Calculated properties

We ran r2SCAN+rVV10 on amorphous Hf48Ti19Ta18Si15 oxide (remark: a learned potential made the glass) and found that its mass density ρm is 7.168 g/cm^3, its E-modulus is 120.903 GPa, its average coordination number of the cations is 5.781, its average bond length is 1.999 angstrom and its per-atom formation energy is -3.375 eV/atom.
When non-crystalline Hf–Al–O (22.1 at.% Hf, 13.5 at.% Al and 64.4 at.% O) is calculated with r2SCAN+rVV10 (remark: a learned potential made the glass), the mass density ρm is 7.561 g/cm^3, the E-modulus is 149.461 GPa, the average coordination number of the cations is 5.695, the average bond length is 2.015 angstrom and the per-atom formation energy is -3.547 eV/atom.
We ran r2SCAN+rVV10 on non-crystalline In–Si–O (32.1 at.% In, 6.6 at.% Si and 61.3 at.% O) (remark: a learned potential made the glass) and found that its dens. is 6.19 g/cm^3.
When amorphous Hf91Zr9 oxynitride with 46% N is calculated with r2SCAN+rVV10 (remark: a learned potential made the glass), the mass density ρm is 9.597 g/cm^3, the E-modulus is 163.974 GPa, the average coordination number of the cations is 5.898, the average bond length is 2.136 angstrom and the per-atom formation energy is -2.757 eV/atom.
When non-crystalline Zn–Hf–O (35.7 at.% Zn, 9.5 at.% Hf and 54.8 at.% O) is calculated with r2SCAN+rVV10 (remark: a learned potential made the glass), the mass density ρm is 6.669 g/cm^3, the E-modulus is 101.258 GPa, the average coordination number of the cations is 4.589, the average bond length is 2.018 angstrom and the per-atom formation energy is -2.140 eV/atom.
We ran r2SCAN+rVV10 on amorphous Ga62Zn38 oxide (remark: a learned potential made the glass) and found that its dens. is 5.23 g/cm^3.
We ran r2SCAN+rVV10 on non-crystalline Al–Mg–Si–Zr–O–N (13.3 at.% Al, 12.4 at.% Mg, 12 at.% Si, 6.6 at.% Zr, 27.8 at.% O and 27.8 at.% N) (remark: a learned potential made the glass) and found that its dens. is 3.41 g/cm^3.
When amorphous Sn29In28Zr25Ga18 oxide is calculated with r2SCAN+rVV10 (remark: a learned potential made the glass), the dens. is 6.15 g/cm^3.
We ran r2SCAN+rVV10 on non-crystalline Ti–Nb–La–O (16.3 at.% Ti, 10.4 at.% Nb, 5.9 at.% La and 67.4 at.% O) (remark: a learned potential made the glass) and found that its dens. is 4.63 g/cm^3.
When non-crystalline Al–Hf–Y–Ti–O (16.3 at.% Al, 9.3 at.% Hf, 6.3 at.% Y, 5.2 at.% Ti and 62.9 at.% O) is calculated with r2SCAN+rVV10 (remark: a learned potential made the glass), the mass density ρm is 5.435 g/cm^3, the E-modulus is 133.329 GPa, the average coordination number of the cations is 5.519, the average bond length is 2.015 angstrom and the per-atom formation energy is -3.477 eV/atom.
When amorphous Si62Al38 oxynitride with 29% N is calculated with a learned potential, the ρ_mass is 2.702 g/cm^3, the number of atoms per unit volume is 80.684 atoms/nm³ and the average coordination number of the cations is 4.092.
When non-crystalline GeSiTeSe (atomic ratio Ge:Si:Te:Se = 18:16:46.9:19.1) is calculated with a learned potential, the ρ_mass is 4.467 g/cm^3, the number of atoms per unit volume is 29.087 atoms/nm³ and the ⟨r⟩ is 2.703.
When non-crystalline In–Zn–O (30.1 at.% In, 12.3 at.% Zn and 57.5 at.% O) is calculated with r2SCAN+rVV10 (remark: a learned potential made the glass), the mass density ρm is 6.618 g/cm^3, the E-modulus is 104.067 GPa, the average coordination number of the cations is 5.245, the average bond length is 2.119 angstrom and the per-atom formation energy is -1.717 eV/atom.
When non-crystalline Si–Ca–O–N (34.3 at.% Si, 3 at.% Ca, 45.2 at.% O and 17.6 at.% N) is calculated with r2SCAN+rVV10 (remark: a learned potential made the glass), the mass density ρm is 2.487 g/cm^3, the E-modulus is 98.527 GPa, the average coordination number of the cations is 4.101, the average bond length is 1.742 angstrom and the per-atom formation energy is -2.370 eV/atom.
We ran r2SCAN+rVV10 on amorphous Ta70Al13Si9Sc8 oxide (remark: a learned potential made the glass) and found that its mass density ρm is 6.522 g/cm^3, its E-modulus is 96.952 GPa, its average coordination number of the cations is 5.324, its average bond length is 1.928 angstrom and its per-atom formation energy is -3.082 eV/atom.
When non-crystalline Si–Al–O–N (23.3 at.% Si, 13.1 at.% Al, 58.5 at.% O and 5.1 at.% N) is calculated with r2SCAN+rVV10 (remark: a learned potential made the glass), the mass density ρm is 2.588 g/cm^3, the E-modulus is 98.036 GPa, the average coordination number of the cations is 4.120, the average bond length is 1.699 angstrom and the per-atom formation energy is -2.845 eV/atom.